Task: estimate the rev-vdW-DF2 result for atomic H on C6H6-precovered Mo(321) (1.8 C6H6/nm²) (1.67 nm² cell).
Answer: closest H(ads)–Mo(surf) contact 1.91 Å